DFT results

Y4Ca2SO7 [R3m, rhombohedral] by r²SCAN (remark: without LO-TO splitting) -> highest optical phonon frequency at Γ 527 cm^-1
niobium(II) sulfide [P-6m2, hexagonal], biaxially strained by +1% in the (10-10) plane by r²SCAN (remark: without LO-TO splitting) -> highest optical phonon frequency at Γ 354 cm^-1
SiGe3 [R3m, rhombohedral], biaxially strained by +3% in the (0001) plane by LDA (remark: without LO-TO splitting) -> highest optical phonon frequency at Γ 384 cm^-1
Al3WTi2 [P-3m1, trigonal] by PBEsol (remark: without LO-TO splitting) -> highest optical phonon frequency at Γ 380 cm^-1
Ir2Mn [Cmmm, orthorhombic], [010] axis strained by +3.6%, remaining dimensions unchanged by SevenNet-l3i5 (machine-learned potential) (remark: without LO-TO splitting) -> highest optical phonon frequency at Γ 237 cm^-1
SnInSb [F-43m, cubic], lattice parameters set to InSnBi values by HSE06 (remark: doubtful; without LO-TO splitting) -> highest optical phonon frequency at Γ 79 cm^-1
Bi6Ca4O13 [Amm2, orthorhombic], under 20 GPa by HSE06 (remark: without LO-TO splitting) -> highest optical phonon frequency at Γ 783 cm^-1
CuZrBa [P4/nmm, tetragonal] by MACE-MPA-0 (machine-learned potential) (remark: doubtful: it relaxed to a cell whose proportions differ from the given one's by over 8%; without LO-TO splitting) -> highest optical phonon frequency at Γ 147 cm^-1
MnV2 [I4/mmm, tetragonal] by PET-OMat-S (machine-learned potential) (remark: without LO-TO splitting) -> highest optical phonon frequency at Γ 357 cm^-1
RbSnAlF6 [P1] by PBEsol (remark: without LO-TO splitting) -> highest optical phonon frequency at Γ 603 cm^-1
V3Ba2O9 [P21, monoclinic], biaxially strained by +1% in the (001) plane by SevenNet-0 (machine-learned potential) (remark: without LO-TO splitting) -> highest optical phonon frequency at Γ 867 cm^-1
LaBa3 [Cmmm, orthorhombic], lattice parameters set to Ba3Sr values by PET-OMat-S (machine-learned potential) (remark: without LO-TO splitting) -> highest optical phonon frequency at Γ 70 cm^-1
AlZn2Ni3 [Cmmm, orthorhombic] by HSE06 (remark: without LO-TO splitting) -> highest optical phonon frequency at Γ 325 cm^-1
CsRbThSrS4 [P2/m] by PBEsol (remark: without LO-TO splitting) -> highest optical phonon frequency at Γ 285 cm^-1
SnMnSr2O6 [I4/m, tetragonal], biaxially strained by +2.4% in the (001) plane by HSE06 (remark: without LO-TO splitting) -> highest optical phonon frequency at Γ 786 cm^-1
NiCoTiHf [Amm2, orthorhombic], lattice parameters set to HfZrCoNi values by SevenNet-0 (machine-learned potential) (remark: without LO-TO splitting) -> highest optical phonon frequency at Γ 192 cm^-1
PdPtH6 [R-3], +0.8% biaxial strain in the (10-10) plane by SevenNet-l3i5 (machine-learned potential) (remark: without LO-TO splitting) -> highest optical phonon frequency at Γ 1596 cm^-1
MgAgPdPt [Pmmm, orthorhombic] by r²SCAN (remark: without LO-TO splitting) -> highest optical phonon frequency at Γ 249 cm^-1
PdNbTi2 [Fm-3m, cubic] by PBEsol (remark: without LO-TO splitting) -> highest optical phonon frequency at Γ 237 cm^-1
GaAlTe3 [Cc, monoclinic], biaxially strained by -1% in the (100) plane by PET-OMat-S (machine-learned potential) (remark: without LO-TO splitting) -> highest optical phonon frequency at Γ 326 cm^-1
SnIrRuMg [F-43m, cubic] by PET-OMat-S (machine-learned potential) (remark: without LO-TO splitting) -> highest optical phonon frequency at Γ 294 cm^-1
Cd5Se3Te2 [Imm2, orthorhombic], biaxially strained by +1.6% in the (010) plane by PBEsol (remark: without LO-TO splitting) -> highest optical phonon frequency at Γ 185 cm^-1
barium hexafluoroplumbate(IV) [R-3m, rhombohedral], lattice parameters set to BaMoF6 values by MACE-MPA-0 (machine-learned potential) (remark: without LO-TO splitting) -> highest optical phonon frequency at Γ 502 cm^-1
cadmium diarsenide [I4122, tetragonal] by PET-OMAD-S (machine-learned potential) (remark: without LO-TO splitting) -> highest optical phonon frequency at Γ 246 cm^-1